DFT results

PBE run on Ga2Al2N3P [Cm], +3.6% uniaxial strain along [010], other dimensions held finished: mean distance to the nearest neighbour = 2.006 Å, shortest distance from Ga to its first shell of neighbours = 2.018 Å, longest distance from Ga to its first shell of neighbours = 2.250 Å
PBE run on rock-salt ZnO [Fm-3m], -3% biaxial strain in the (110) plane, other dimensions held finished: mean distance to the nearest neighbour = 2.104 Å, shortest distance from Zn to its first shell of neighbours = 2.104 Å, longest distance from Zn to its first shell of neighbours = 2.137 Å